Computed values

Al₂AsPO₈ in I-4 (+1.2% (001) biaxial strain) was studied in PET-MAD-S 1.6 (machine-learned potential), where its average volume per atom equals 16.2 Å^3/atom.